Simulation summary

HfMoN (space group P4/nmm) was studied in HSE06 hybrid DFT, where its electronic DOS in a window of about ±0.2 eV centered on the Fermi energy equals 0.273 states/eV per atom. CrAg3S4 (space group P-43m) (on the lattice of CrAg3Se4) was studied in TASK, where its electronic DOS in a window of about ±0.2 eV centered on the Fermi energy equals 0.571 states/eV per atom, its electron spin polarization in an energy window around EF equals 61.22 % and its max. atomic spin moment ms equals 2.318 μB. ordered Sr0.5Ca0.5AuAl (space group #164) (same cell size and shape as SrCaAu2Ga2) was studied in BEEF-vdW, where its electronic DOS in a window of about ±0.2 eV centered on the Fermi energy equals 0.636 states/eV per atom. Within TPSS, Hf2GaSb3 (space group P-4m2) (at 3 GPa) is found to have an electronic DOS in a window of about ±0.2 eV centered on the Fermi energy of 0.359 states/eV per atom. Cu2Pt3Ca (space group #191) (same cell size and shape as BaPt3Cu2) was studied in TM (remark: doubtful), where its electronic DOS in a window of about ±0.2 eV centered on the Fermi energy equals 0.608 states/eV per atom. Within rVV10, NbMoVS6 (space group #8) (under biaxial strain of -2% in the (001) plane) is found to have an electronic DOS in a window of about ±0.2 eV centered on the Fermi energy of 0.346 states/eV per atom, an E_strain of 10.62 meV atom⁻¹ and a mean in-plane stress σ∥ (positive = tensile) of -4.857 GPa. TiNb2Mo (space group Fm-3m) was studied in DFT-LDA, where its electronic DOS in a window of about ±0.2 eV centered on the Fermi energy equals 1.403 states/eV per atom, its ⟨vF⟩ equals 4.693 10⁵ m/s, its Hill shear modulus equals 37.49 GPa, its aggregate Young's modulus Y (VRH) equals 105.7 GPa, its stiffness matrix element C11 equals 286.9 GPa and its stiffness matrix element C12 equals 148.7 GPa. Within GGA-PBEsol, TiGe (space group #63) is found to have an electronic DOS in a window of about ±0.2 eV centered on the Fermi energy of 0.468 states/eV per atom, a polarization-averaged intraband plasma energy of 2.725 eV and a mean ρ0 × λ over crystal directions of 23.63 10⁻¹⁶ Ω m². Within DFT-LDA, Mn2B2Si (space group #65) (under biaxial strain of -1.6% in the (001) plane) is found to have an electronic DOS in a window of about ±0.2 eV centered on the Fermi energy of 0.542 states/eV per atom. Within GGA-PBEsol, BaRh3Ge2 (space group P6/mmm) (remark: doubtful: the k-mesh, or the interpolation on it, may be too coarse) is found to have an electronic DOS in a window of about ±0.2 eV centered on the Fermi energy of 0.267 states/eV per atom. Within mBEEF, tetrapalladium sulfide (space group #114) is found to have an electronic DOS in a window of about ±0.2 eV centered on the Fermi energy of 0.507 states/eV per atom. Within r2SCAN meta-GGA, Ti3C2N (space group #164) (same cell size and shape as Zr3C2N) is found to have an electronic DOS in a window of about ±0.2 eV centered on the Fermi energy of 0.296 states/eV per atom. CoW (space group #51) was studied in vdW-DF2, where its electronic DOS in a window of about ±0.2 eV centered on the Fermi energy equals 0.993 states/eV per atom and its ⟨vF⟩ equals 3.435 10⁵ m/s. Within HSE06 hybrid DFT, IrTa8 (space group #139) (same cell size and shape as V8Ir) is found to have an electronic DOS in a window of about ±0.2 eV centered on the Fermi energy of 0.437 states/eV per atom. Within HSE12s+SOC, Hf2NSe (space group #194) is found to have an electronic DOS in a window of about ±0.2 eV centered on the Fermi energy of 0.368 states/eV per atom. CaPd2Ag4 (space group I4/mmm) was studied in GGA-PBEsol, where its electronic DOS in a window of about ±0.2 eV centered on the Fermi energy equals 0.327 states/eV per atom, its Hill shear modulus equals 32.86 GPa, its aggregate Young's modulus Y (VRH) equals 89.53 GPa, its stiffness matrix element C11 equals 140.6 GPa, its stiffness matrix element C12 equals 108.1 GPa and its stiffness matrix element C13 equals 71.82 GPa. CaPd2Ga3 (space group P6/mmm) was studied in WC, where its electronic DOS in a window of about ±0.2 eV centered on the Fermi energy equals 0.487 states/eV per atom. Zn2Pd2MgSr (space group #164) was studied in OFR2, where its electronic DOS in a window of about ±0.2 eV centered on the Fermi energy equals 0.415 states/eV per atom. Within GGA-PBEsol, GaAlPt5 (space group #123) is found to have an electronic DOS in a window of about ±0.2 eV centered on the Fermi energy of 0.730 states/eV per atom, a Hill shear modulus of 81.46 GPa, an aggregate Young's modulus Y (VRH) of 216.7 GPa, a stiffness matrix element C11 of 301.6 GPa, a stiffness matrix element C12 of 190.9 GPa and a stiffness matrix element C13 of 172.2 GPa. Within GGA-PBEsol, Al2AgZn (space group #123) is found to have an electronic DOS in a window of about ±0.2 eV centered on the Fermi energy of 0.336 states/eV per atom, a stiffness matrix element C11 of 147.9 GPa, a stiffness matrix element C12 of 80.49 GPa, a stiffness matrix element C13 of 57.60 GPa, a stiffness matrix element C33 of 154.1 GPa and a stiffness matrix element C44 of -2.91 GPa. VMoTa2C4 (space group #25) was studied in optB88-vdW, where its electronic DOS in a window of about ±0.2 eV centered on the Fermi energy equals 0.767 states/eV per atom. Cu2Nb (space group #139) was studied in HISS+SOC, where its electronic DOS in a window of about ±0.2 eV centered on the Fermi energy equals 0.645 states/eV per atom and its ⟨vF⟩ equals 5.985 10⁵ m/s. Within GGA-PBEsol, CuNbHf (space group #129) is found to have an electronic DOS in a window of about ±0.2 eV centered on the Fermi energy of 0.805 states/eV per atom, a Hill shear modulus of 57.94 GPa, an aggregate Young's modulus Y (VRH) of 154.0 GPa, a stiffness matrix element C11 of 210.9 GPa, a stiffness matrix element C12 of 113.9 GPa and a stiffness matrix element C13 of 116.9 GPa. Ti4CN3 (space group #139) (same cell size and shape as Zr4CN3) was studied in GGA-PBEsol, where its electronic DOS in a window of about ±0.2 eV centered on the Fermi energy equals 0.421 states/eV per atom. Within AM05, AgGeBi (space group P3m1) is found to have an electronic DOS in a window of about ±0.2 eV centered on the Fermi energy of 0.420 states/eV per atom and a ⟨vF⟩ of 8.573 10⁵ m/s. Within GGA-PBEsol, Au3Pt2 (space group #166) (under biaxial strain of -2% in the (0001) plane) is found to have an electronic DOS in a window of about ±0.2 eV centered on the Fermi energy of 0.429 states/eV per atom, an E_strain of 14.34 meV atom⁻¹ and a mean in-plane stress σ∥ (positive = tensile) of -7.462 GPa. Within HSE06 hybrid DFT, Ca3Zn2Ga (space group P4/mmm) (-0.5% biaxial strain in the (100) plane) is found to have an electronic DOS in a window of about ±0.2 eV centered on the Fermi energy of 0.496 states/eV per atom, an E_strain of 0.275 meV atom⁻¹ and a mean in-plane stress σ∥ (positive = tensile) of -0.286 GPa. ordered Ta2W0.5Mo0.5Ag (space group #38) (same cell size and shape as Ta4WMoRu2) was studied in HSE12s+SOC, where its electronic DOS in a window of about ±0.2 eV centered on the Fermi energy equals 0.585 states/eV per atom. Within optB88-vdW, WGeSi (space group #123) is found to have an electronic DOS in a window of about ±0.2 eV centered on the Fermi energy of 0.189 states/eV per atom. Within HSE06 hybrid DFT, CMo2 (space group P-3m1) (-0.75% biaxial strain in the (10-10) plane) is found to have an electronic DOS in a window of about ±0.2 eV centered on the Fermi energy of 0.373 states/eV per atom, a ⟨vF⟩ of 7.809 10⁵ m/s, an E_strain of 2.860 meV atom⁻¹ and a mean in-plane stress σ∥ (positive = tensile) of -5.009 GPa. ordered AlW0.5Mo0.5 (space group #99) was studied in DFT-LDA, where its electronic DOS in a window of about ±0.2 eV centered on the Fermi energy equals 0.471 states/eV per atom and its ⟨vF⟩ equals 4.578 10⁵ m/s. Within TM, RuTi2Si2 (space group #71) (under biaxial strain of +1.6% in the (001) plane) is found to have an electronic DOS in a window of about ±0.2 eV centered on the Fermi energy of 0.715 states/eV per atom, an E_strain of 9.891 meV atom⁻¹ and a mean in-plane stress σ∥ (positive = tensile) of 6.840 GPa.